Simulation summary

Cs2LiMnCl6 (P42/mnm) by PBE -> volume 28.2 Å³ per atom
PdHfS3 (#12) by r²SCAN -> volume 21.4 Å³ per atom